Calculated properties

gallium zinc oxide (amorphous, 1 Ga per 5 Zn), O atom (bonded to 2 Ga and 1 Zn; 2.54 Å from the defect) at an O vacancy holding one H (charge -1; as H on metal; the missing O was bonded to 1 Ga and 3 Zn; nearest metals Ga at 1.6 Å, Zn at 1.8 Å, Zn at 2.1 Å, Zn at 2.7 Å and Ga at 3.2 Å) / LAK on r2SCAN geometries (remark: such values missed their lab check; a learned potential made the glass; metals trap two of the electrons, and in HSE06 such forms are almost never as stable as charge +1) / C_Q(¹⁷O) 4.35 MHz